DFT results

PBEsol gives ZnCuP in P-62m a min. optical phonon freq. at Γ (imag. as negative) of 38.72 cm^-1.

PET-OMat-S (machine-learned potential) predicts that Al2 Cu1 Ni1 Pt2 Ti2 in P-4m2, No. 115 (under 2.5 GPa) has a min. optical phonon freq. at Γ (imag. as negative) of -32.57 cm^-1.

SevenNet-l3i5 (machine-learned potential) gives Ca1 Lu1 N1 O1 in Pmma, No. 51 a min. optical phonon freq. at Γ (imag. as negative) of 56.78 cm^-1.

PET-MAD-S 1.6 (machine-learned potential) gives Mg2 S3 Se1 Sn2 in Pmm2, No. 25 a min. optical phonon freq. at Γ (imag. as negative) of -84.71 cm^-1.

SevenNet-0 (machine-learned potential) gives Sr3GeO4 in Amm2 a min. optical phonon freq. at Γ (imag. as negative) of -314.1 cm^-1.

PET-OMAD-S (machine-learned potential) predicts that Ge1 O8 Sn3 in Pmmm, No. 47 has a min. optical phonon freq. at Γ (imag. as negative) of 48.66 cm^-1.

PBEsol gives Lu4 S4 Se1 Te1 in C2/m, No. 12 a min. optical phonon freq. at Γ (imag. as negative) of 10.24 cm^-1, an average high-frequency dielectric constant of 7.379 and a direction-averaged n(0) of 2.716.

r2SCAN gives Hg1 Mg1 P4 Sn2 in I-4, No. 82 (ε_[001] = -1.6%, uniaxial) a min. optical phonon freq. at Γ (imag. as negative) of 52.48 cm^-1.

r2SCAN predicts that Mg2 O8 Sb2 Sr1 in R-3, No. 148 (using the SrMg2P2O8 cell parameters) has a min. optical phonon freq. at Γ (imag. as negative) of 107.7 cm^-1, an average high-frequency dielectric constant of 3.620, a direction-averaged n(0) of 1.903 and a birefringence (n_e − n_o) of -0.015.

r2SCAN predicts that Ag1 Ga1 S3 Zn1 in Cm, No. 8 has a min. optical phonon freq. at Γ (imag. as negative) of 44.89 cm^-1.

PET-MAD-S 1.6+D3(BJ) (machine-learned potential) predicts that Cu1 La3 Se7 Sn1 in P63, No. 173 (ε_[11-20] = -3%, uniaxial) (remark: doubtful) has a min. optical phonon freq. at Γ (imag. as negative) of 14.10 cm^-1.

AM05 predicts that α-SnS in Pnma has a min. optical phonon freq. at Γ (imag. as negative) of 36.50 cm^-1.

r2SCAN+D3(BJ) gives As1 F1 Te1 in P3m1, No. 156 a min. optical phonon freq. at Γ (imag. as negative) of 26.18 cm^-1.

r2SCAN predicts that Ba1 Bi1 Rb1 in P4/nmm, No. 129 has a min. optical phonon freq. at Γ (imag. as negative) of 41.68 cm^-1, a lattice thermal conductivity (κ_xx + κ_yy + κ_zz)/3 at 300 K of 1.120 W m⁻¹ K⁻¹, a basal-plane (⊥ c) lattice thermal conductivity at T = 300 K of 1.241 W m⁻¹ K⁻¹, a phonon thermal conductivity along the c-axis at 300 K of 0.878 W m⁻¹ K⁻¹ and a κ_l,avg (300 K, no isotope scattering) of 1.122 W m⁻¹ K⁻¹.

PET-OMat-S (machine-learned potential) gives Pb2 S1 Se3 Sn2 in Pmm2, No. 25 (ε_[010] = -1.5%, uniaxial) a min. optical phonon freq. at Γ (imag. as negative) of -78.96 cm^-1.

PET-OMat-S (machine-learned potential) predicts that As1 B2 In2 N2 Sb1 in Cm, No. 8 has a min. optical phonon freq. at Γ (imag. as negative) of 78.22 cm^-1.

LDA gives Cd1 Hg2 Te4 Zn1 in I-4, No. 82 a min. optical phonon freq. at Γ (imag. as negative) of 26.70 cm^-1.

PBEsol gives Li1 Mg1 O4 V1 in Cmcm, No. 63 (under 10 GPa) a min. optical phonon freq. at Γ (imag. as negative) of 102.9 cm^-1.

r2SCAN predicts that MgIrAgAl in F-43m has a min. optical phonon freq. at Γ (imag. as negative) of 114.9 cm^-1, an electron-phonon coupling parameter of 0.268 and a mean free path l_e of conduction electrons at 300 K of 19.23 nm.

PBEsol predicts that C1 Ge4 Sn3 in P3m1, No. 156 (+2% [0001] uniaxial strain, lateral dimensions fixed) has a min. optical phonon freq. at Γ (imag. as negative) of 35.27 cm^-1.

PET-OMat-S (machine-learned potential) predicts that Ag2 Ru1 Sc3 in P4/mmm, No. 123 (ε_[001] = +1%, uniaxial) has a min. optical phonon freq. at Γ (imag. as negative) of 73.14 cm^-1.

PBEsol predicts that B1 Sc2 in R-3m, No. 166 (using the Y2B cell parameters) has a min. optical phonon freq. at Γ (imag. as negative) of 190.5 cm^-1.

r2SCAN+D3(BJ) gives Ba4 Se1 Te3 in Pm-3m, No. 221 (using the Ba4PoTe3 cell parameters) a min. optical phonon freq. at Γ (imag. as negative) of 42.31 cm^-1, an average high-frequency dielectric constant of 5.079, a direction-averaged n(0) of 2.254 and a birefringence (n_e − n_o) of 0.000.

PET-MAD-S 1.6 (machine-learned potential) gives P2 V1 in C2/m, No. 12 a min. optical phonon freq. at Γ (imag. as negative) of 215.6 cm^-1.

r2SCAN predicts that CaNi4O8 in R-3m (+0.5% biaxial strain in the (0001) plane) has a min. optical phonon freq. at Γ (imag. as negative) of 145.0 cm^-1.

GAM predicts that C1 Sn1 in P42/mnm, No. 136 has a min. optical phonon freq. at Γ (imag. as negative) of 75.81 cm^-1.

HSE06 predicts that F2 Nb1 O8 Ta1 Zr2 in P2, No. 3 (+1.5% isotropic strain within the (001) plane) has a min. optical phonon freq. at Γ (imag. as negative) of 102.4 cm^-1.

PBEsol predicts that Al1 Ga1 In1 P3 in P3m1, No. 156 (+0.5% isotropic strain within the (0001) plane) has a min. optical phonon freq. at Γ (imag. as negative) of 57.44 cm^-1, a lattice thermal conductivity (κ_xx + κ_yy + κ_zz)/3 at 300 K of 31.24 W m⁻¹ K⁻¹, a basal-plane (⊥ c) lattice thermal conductivity at T = 300 K of 35.48 W m⁻¹ K⁻¹, a phonon thermal conductivity along the c-axis at 300 K of 22.76 W m⁻¹ K⁻¹ and a κ_l,avg (300 K, no isotope scattering) of 31.75 W m⁻¹ K⁻¹.

PBEsol gives Ba1 S6 W2 in C2/m, No. 12 a min. optical phonon freq. at Γ (imag. as negative) of 19.05 cm^-1.

MACE-MPA-0 (machine-learned potential) predicts that Ge1 O8 Sb2 Sr1 in C2/m, No. 12 has a min. optical phonon freq. at Γ (imag. as negative) of -60.88 cm^-1.

HSE06 predicts that MgCoGe in P4/nmm (+1.5% biaxial strain in the (001) plane) has a min. optical phonon freq. at Γ (imag. as negative) of 148.0 cm^-1.

r2SCAN predicts that F2 K3 N4 Rb1 in Cm, No. 8 (under 10 GPa) has a min. optical phonon freq. at Γ (imag. as negative) of 77.13 cm^-1.